DFT results

As measured, Ag (Fm-3m) has a mean surface energy of 1.13 J/m² (solid-vapor). With MEAM (force field), we obtain for the Ag (0001) surface (space group R-3m) (21.0 Å film) a surface energy γ of 0.82 J/m2.
With PW91, we obtain for the Al3Co (111) surface (space group Pm-3m) (10.8 Å film) (remark: doubtful: it includes the strain energy of another functional's geometry) a surface energy γ of 0.64 J/m2.
Calculations on the AlCuTe2 (110) surface (space group I-42d) (10.8 Å film) with MS2 (remark: doubtful: it includes the strain energy of another functional's geometry) yield a surface energy γ of 0.42 J/m2.
With PET-MAD-S 1.6 (machine-learned potential), we obtain for the (100) surface of LaCu2Si2 (space group I4/mmm) (4.2 Å film) a surface energy γ of 1.46 J/m2.
With DFT (LDA), we obtain for the (010) surface of MgAl4 (space group P-1) (4.7 Å film) (remark: doubtful: it includes the strain energy of another functional's geometry) a surface energy γ of 1.13 J/m2.
Calculations on the (11-20) surface of GaAlPSb (space group R3m) (4.2 Å film) with DFT-r2SCAN yield a surface energy γ of 0.48 J/m2.
Calculations on the (010) surface of SnGeSb2Te5 (space group Cm) (9.2 Å film) with DFT-PBE (remark: doubtful: it includes the strain energy of another functional's geometry) yield a surface energy γ of 0.20 J/m2.
Measurements on the (110) surface of GaAs (F-43m) find a surface energy of 0.86 J/m² (zinc-blende, (110) face). With DFT (LDA), we obtain for the (110) surface of zinc-blende GaAs (space group F-43m) (12.2 Å film) (remark: doubtful: it includes the strain energy of another functional's geometry) a surface energy γ of 0.78 J/m2.
With SevenNet-l3i5 (machine-learned potential), we obtain for the (100) surface of KAg2SbTe4 (space group I-42m) (7.3 Å film) a surface energy γ of 0.08 J/m2.
With DFT-PBEsol, we obtain for the (001) surface of CoAl4 (space group I4/m) (5.7 Å film) a surface energy γ of 1.40 J/m2.
With DFT-PBE, we obtain for the (010) surface plane of alumotantite (AlO4Ta) (11.3 Å film) (remark: doubtful: it includes the strain energy of another functional's geometry) a surface energy γ of 1.20 J/m2.
Calculations on the NiPt2 (0001) surface (space group P-3m1) (6.5 Å film) with DFT-PBE (remark: doubtful: it includes the strain energy of another functional's geometry) yield a surface energy γ of 0.96 J/m2.
Calculations on the AgAl (11-20) surface (space group R-3m) (4.4 Å film) with optB88-vdW (remark: doubtful: it includes the strain energy of another functional's geometry) yield a surface energy γ of 1.05 J/m2.
Calculations on the PdSi (001) surface (space group Pmmn) (15.0 Å film) with vdW-DF (remark: doubtful: it includes the strain energy of another functional's geometry) yield a surface energy γ of 0.86 J/m2.
Calculations on the GeMgO6Sc2 (010) surface (space group P21/c) (8.0 Å film) with rigid-ion Morse (force field) yield a surface energy γ of 1.83 J/m2.
With PET-OMat-S (machine-learned potential), we obtain for the ordered Hf0.2Ti0.8N (001) surface (space group I4/m) (6.5 Å film) a surface energy γ of 1.09 J/m2.